## NiMgCaGe₂ (space group I-4m2)
r²SCAN results
mean Ca Bader volume: 13.9 Å3
mean Mg Bader volume: 5.8 Å3
mean Ni Bader volume: 18.5 Å3
mean Ge Bader volume: 27.1 Å3

## SnCuZr (space group Pnma)
r²SCAN results
mean Zr Bader volume: 16.2 Å3
mean Cu Bader volume: 15.8 Å3
mean Sn Bader volume: 23.9 Å3

## TlLiNa₂Cl₆ (space group R3)
r2SCAN+rVV10 results
mean Na Bader volume: 9.0 Å3
mean Li Bader volume: 3.8 Å3
mean Tl Bader volume: 17.6 Å3
mean Cl Bader volume: 33.6 Å3

## NpLiRbBr₆ (space group P-31c)
r2SCAN+U results
mean Rb Bader volume: 30.0 Å3
mean Li Bader volume: 4.0 Å3
mean Np Bader volume: 19.6 Å3
mean Br Bader volume: 42.1 Å3